First-principles data

| formula | symmetry | method | electron DOS effective mass [mₑ] | conduction band effective density of states N_c at 300 K [cm^-3] | splitting between the lowest CB and the next like-spin CB [eV] | ΔE from CBM to opposite-spin CBM [eV] | valence-band hole effective mass [mₑ] | valence-band density-of-states effective mass [mₑ] |
|---|---|---|---|---|---|---|---|---|
| orthorhombic MgMn₄O₈ | No. 44 | r2SCAN+U | 0.57 | 1.1e+19 | 0.41 | 0.18 | 2.5 | 3.8 |